| formula | theory | remark | log10 of the backward rate constant in s⁻¹ (300 °C, per site at unit coverages) |
|---|---|---|---|
| the reaction SiH2Cl2* → SiH2Cl* + Cl* on Ni(111) | harmonic transition-state theory on optB88-vdW//rev-vdW-DF2 | the same calculation in rev-vdW-DF2 missed its lab check on barriers; it probably has a faster way to split; only an estimate, as no saddle converged; a reactant or product has no intact minimum | -2.8 |
| the reaction CHC* → CH* + C* on Al/Sc-terminated Al3Sc(111) | harmonic transition-state theory on optB88-vdW//rev-vdW-DF2 | the same calculation in rev-vdW-DF2 missed its lab check on barriers; an adsorbed atom has sunk below the surface | 0.2 |
| reaction of adsorbed Al(C2H5)2 with adsorbed Ti(CH3)Cl3 to give adsorbed Al(C2H5)2Cl and adsorbed Ti(CH3)Cl2 on Al-terminated γ-TiAl(110) | harmonic transition-state theory on RPBE//rev-vdW-DF2 | may include the slab's own magnetism; a reactant or product has no intact minimum | 7.4 |
| surface reaction SiHCH2CHCH2_ads → CH2CHCH2_ads + SiH_ads at the Ni/Si-terminated (111) surface of NiSi | harmonic transition-state theory on rev-vdW-DF2 | this method missed its lab check on barriers | -0.9 |